3R-MoSSe, 2D form, 3L by PBE+D3(BJ) (remark: doubtful) => electron affinity 3.57 eV
Sb₂S₃ (#12), 2D form, 2L by rVV10 => electron affinity 4.95 eV
Cs₂ClBr(101̄0) slab (#166), 5.9 Å slab by DFT (PBE) => electron affinity 1.45 eV
GaIn₂As₃(112̄0) slab (#156), 4.2 Å slab by DFT (PBEsol) => electron affinity 3.66 eV
Na4OBr2 (I4/mmm), (001) surface, 7.3 Å film by DFT (PBE) => electron affinity 2.04 eV
InCr3O4Cl4 (Pmm2), sheet, 2 layers by rVV10 (remark: doubtful) => electron affinity 4.79 eV
Y2ScInN4 (R3m), (11-20) surface, 5.0 Å film by DFT (PBEsol) => electron affinity 2.96 eV
Al₂GaInN₄(100) slab (#82), 4.5 Å slab by PBE0@PBE => electron affinity 2.97 eV